DFT results

Compound; Space group; System; Theory; Computed smallest direct gap [eV]
CuCN; P6mm; on the lattice of AuCN; GW (G₀W₀@r²SCAN); 2.588